| formula | space group | system | observed | functional | remark | result |
|---|---|---|---|---|---|---|
| Au3GaMg4 | P4/mmm, tetragonal | - | - | PBEsol | - | heat of formation -0.48 eV atom⁻¹ |
| Hf2Se2Te4Ti | - | nanosheet | - | PBEsol | - | workfunction 4.96 eV |
| Al3Pd(100) | Pnma, orthorhombic | film thickness 6.7 Å | - | LDA | - | workfunction 4.09 eV |
| InMg2Y3 | P4/mmm, tetragonal | - | - | HSE06 | - | average DOS within approximately ±0.2 eV of the Fermi level 0.713 states/eV per atom |
| RbSrCl3 | P4/mbm | - | - | mBEEF | - | calculated bandgap 5.82 eV |
| AgCu3 | Imma, orthorhombic | - | - | HSE06 | - | average DOS within approximately ±0.2 eV of the Fermi level 0.239 states/eV per atom |
| AuAlS2 | P2/c | (110) surface, 15.7 Å film | - | LDA | - | calculated Eg^dir 1.169 eV |
| Hf2NiSi2(100) | P4/mbm, tetragonal | film thickness 9.2 Å | - | HISS | - | calculated bandgap 0.00 eV |
| BNi2Sc | P3_212, trigonal | Ag_Ni, sublattice concentration 1/18 | - | HSE06 | doubtful: it includes the strain energy of another functional's geometry | substitution energy E_sub 1.69 eV |
| half-Heusler RuSbZr | - | Si_Sb, sublattice concentration 1/8 | - | HSE06 | - | substitution energy E_sub 1.15 eV |
| Co4Ga3Ge | P4/mmm | (110) surface, 4.0 Å film | - | PBEsol+DMFT | - | largest lasting magnetic moment of any d shell in the paramagnetic regime 0.767 Bohr magnetons; largest equal-time local magnetic moment of any d shell 1.522 Bohr magnetons; quasiparticle mass renormalisation 2.302 |
| Ge2Sc5Te2 | Cmce, orthorhombic | Sn_Ge, sublattice concentration 1/8 | - | HSE06 | - | average DOS within approximately ±0.4 eV of the Fermi level 0.635 states/eV per atom |
| As5B4Ga | Imm2, orthorhombic | - | - | PBEsol | - | calculated Eg^dir 0.318 eV |
| Ag4Al3(001) | C2/m, monoclinic | film thickness 13.0 Å | - | HSE12s | doubtful: it includes the strain energy of another functional's geometry | surface energy σ 0.82 J m-2 |
| In3Se4 | R-3m, rhombohedral | Be_In (3-fold site), sublattice concentration 1/12 | - | HSE06+D3(BJ) | - | average DOS within approximately ±0.4 eV of the Fermi level 0.142 states/eV per atom |
| Ca3Sr7 | C2/m, monoclinic | - | - | PET-OMAD-S (machine-learned potential) | - | bulk modulus B0 13 GPa |
| LaO4V(100) | P4/nbm, tetragonal | film thickness 11.5 Å | - | HISS | - | ionization energy 8.66 eV |
| wurtzite ZnS | P63mc | - | band gap 3.91 eV (2H, 2 K, gap at Gamma) | DD-r2SCANH | - | calculated bandgap 3.85 eV |
| Al2S4Sr | Cccm, orthorhombic | - | - | PBEsol | - | heat of formation -1.49 eV atom⁻¹ |
| TiW2 | Fd-3m, cubic | neutral Ti_W, calculated in a cell of 24 atoms | - | LDA | - | average DOS within approximately ±0.4 eV of the Fermi level 0.640 states/eV per atom |
| PtTa | Cmcm, orthorhombic | - | - | PET-MAD-S 1.6 (machine-learned potential) | - | bulk modulus B0 250 GPa |
| Hf2N4NbZr(11-20) | P-6m2, hexagonal | film thickness 4.6 Å | - | r²SCAN | - | average nearest-neighbor distance 2.078 Å; geometric slab thickness excluding atomic radii 3.073 Å; shortest interatomic distance d_min 2.000 Å |
| NiSbAs | Pmn21 | (100) surface, 9.3 Å film | - | SCAN+rVV10 | - | average DOS within approximately ±0.2 eV of the Fermi level 0.432 states/eV per atom |
| F3OOs | Cmcm, orthorhombic | nanosheet, 1-layer-thick film | - | r2SCAN+D3(BJ)-ATM | doubtful: the average over energy may be far from the value at the Fermi level itself, and can even change the other way | average DOS within approximately ±0.2 eV of the Fermi level 0.163 states/eV per atom |